DFT-PBEsol run on InGaBAlP₄ (Pm, no. 6), uniaxially strained by -3.6% along [001] finished: V/N = 19 Å^3/atom
SevenNet-l3i5+D3(BJ) (machine-learned potential) run on ordered In₀.₅Ga₀.₅Se₀.₇₅Te₀.₂₅ (R3m, no. 160) finished: V/N = 29 Å^3/atom
MACE-MPA-0 (machine-learned potential) run on Ag2Cu3Al2 (C2/m) finished: V/N = 14 Å^3/atom
DFT-HSE06 run on PtCuPSe2 (Cmc21) finished: V/N = 18 Å^3/atom
MS0 run on BaLaPd₂P₂ (P3̄m1, no. 164), P = 3 GPa finished: V/N = 22 Å^3/atom
r²SCAN-L run on Nb2CrMn (Fm-3m) finished: V/N = 15 Å^3/atom
HSEsol run on CrNiP (P-62m) finished: V/N = 12 Å^3/atom
PET-OMat-S (machine-learned potential) run on Ti₂MoNi (P4/mmm, no. 123) finished: V/N = 15 Å^3/atom